Calculated properties

- a-In0.46Sn0.24Zn0.2Ga0.1Ox: r2SCAN+rVV10 (remark: a learned potential made the glass) mass density (ρ) 6.450 g/cc, E-modulus 105 GPa, mean cation coordination number 5.30, average bond length 2.082 Å, energy of formation from the elements -1.76 eV per atom
- a-Si0.73P0.27Ox: r2SCAN+rVV10 (remark: a learned potential made the glass) mass density (ρ) 2.322 g/cc, E-modulus 61.9 GPa, mean cation coordination number 4.04, average bond length 1.602 Å, energy of formation from the elements -2.75 eV per atom
- a-Ta0.51Ti0.36Si0.13Ox: r2SCAN with HSE06's shift (remark: a learned potential made the glass) calculated optical band gap E_g from the Tauc plot 4.36 eV, refractive index at 633 nm 2.139
- amorphous yttrium silicon zirconium hafnium oxynitride (Y0.31Si0.24Zr0.24Hf0.21O1.435N0.273): r2SCAN (remark: a learned potential made the glass) ε(0) 18.1
- a-Te0.68Si0.2In0.12: r2SCAN with HSE06's shift (remark: a learned potential made the glass) refractive index at 1550 nm 3.287
- a-Te0.34Se0.23As0.22Sb0.21: r2SCAN with HSE06's shift (remark: a learned potential made the glass) refractive index at 1550 nm 4.224
- amorphous silicon aluminum oxynitride (Si0.79Al0.21O1.219N0.451): r2SCAN with HSE06's shift (remark: a learned potential made the glass) calculated optical band gap E_g from the Tauc plot 5.78 eV, refractive index at 633 nm 1.647
- amorphous hafnium aluminum oxynitride (Hf0.59Al0.41O1.197N0.399): r2SCAN+rVV10 (remark: a learned potential made the glass) mass density (ρ) 7.499 g/cc, E-modulus 158 GPa, mean cation coordination number 5.38, average bond length 2.027 Å, energy of formation from the elements -2.98 eV per atom